- CsBrCl₂ [P6₃/mmc, hexagonal], (0001) biaxial strain, ε_∥ = +3%, ε_⊥ = 0: GGA-PBEsol electron band mass 1.63 m_0
- wurtzite CdTe, [0001], [112̄0] shear strain component = +1.5%: r²SCAN electron band mass 0.09 m_0; vs measured: unstrained CdTe (F-43m): electron mass 0.11 m_e (298 K)
- BeK₂F₄ [I4̄2m, tetragonal]: GGA-PBEsol electron band mass 0.64 m_0
- VNbO5 [P4/nmm], +1.5% uniaxial strain along [100], other dimensions held: r2SCAN+D3(BJ) (remark: doubtful) electron band mass 1.53 m_0
- CClN [Pmmn, orthorhombic], under 4.5 GPa pressure: rVV10 electron band mass 0.73 m_0
- LaAgSeTe [R3̄m, rhombohedral]: BLYP electron band mass 0.46 m_0
- Sr2AuAsO6 [C2/m], -0.75% biaxial strain in the (010) plane: r²SCAN (remark: doubtful) electron band mass 3.36 m_0
- LaSO [Cmce, orthorhombic]: PBEsol+D3(BJ) electron band mass 0.60 m_0
- CsTlMnCl₄Br₂ [I4̄m2, tetragonal]: GGA-PBEsol electron band mass 0.71 m_0
- C₁₀H₂₄P₂O₄ [C2/m, monoclinic]: mBEEF electron band mass 2.10 m_0
- C₄H₆N₆Se₃ [C2/c, monoclinic]: rVV10 (remark: doubtful) electron band mass 6.37 m_0
- ZnGaAlS₄ [I4̄, tetragonal], -2.4% biaxial strain parallel to (001): PBEsol+D3(BJ) electron band mass 0.26 m_0
- AuBiO₂ [P6₃/mmc, hexagonal]: r²SCAN electron band mass 0.45 m_0
- Sn₂Ge₂SeTe₃ [Pm, monoclinic]: GLLB-SC electron band mass 0.20 m_0
- BaSrBi₄O₁₂ [C2/m, monoclinic], +0.8% biaxial strain parallel to (001): r²SCAN electron band mass 0.44 m_0
- scheelite-type LuVO4 [I41/a], +2.25% shear strain between [001] and [100]: EV93 electron band mass 2.29 m_0
- CuCN [P6mm, hexagonal]: PBEsol+D3(BJ) (remark: doubtful: it relaxed to a cell whose proportions differ from the given one's by over 8%) electron band mass 0.24 m_0
- MgCd₃Zn₂Te₆ [P3m1, trigonal]: WC electron band mass 0.08 m_0
- C₉H₅N [P1̄, triclinic], under 1 GPa pressure: HLE16 (remark: doubtful) electron band mass 4.20 m_0
- Cs₂InCl₅ [P4/mmm, tetragonal], under uniaxial strain of +0.5% in the [100] direction: HSE electron band mass 0.62 m_0
- double perovskite Sr2AlTaO6 [Fm-3m]: mBJ electron band mass 1.02 m_0
- ordered In₀.₅Sc₀.₅N [P3̄m1, trigonal]: HSE electron band mass 0.21 m_0
- NaCdI₃ [R3̄, rhombohedral], -1% biaxial strain parallel to (0001): GGA-PBEsol electron band mass 0.25 m_0
- Al₅BNP₃As₂ [Pm, monoclinic]: r²SCAN electron band mass 0.37 m_0